Computed values

* amorphous SiO2 with 4.1 OH/nm², reaction O-[C3H9Si]* + HfCp(NMe2)3 → O-Hf(C5H5)(NMe2)2* + [C3H9Si]NMe2 (HfCp(NMe2)3 = (cyclopentadienyl)tris(dimethylamido)hafnium) at a full inhibitor layer of (dimethylamino)trimethylsilane (bound by SiMe3(NMe2) + H* → SiC3H9* + C2H7N; 2.8 per nm²), cell footprint 1.45 nm², gas pressure set to 10 Pa: transition-state theory on optB88-vdW//r2SCAN+rVV10 (remark: not checked against measurements; an unconfirmed saddle; one patch of a glass that a learned potential made; the slab has a lower form; with estimated vibrations) log10(net TOF / s⁻¹) at 150 °C, without competing reactions -28.9, log10(net TOF / s⁻¹) at 250 °C, without competing reactions -24.3, log10(net TOF / s⁻¹) at 350 °C, without competing reactions -21.2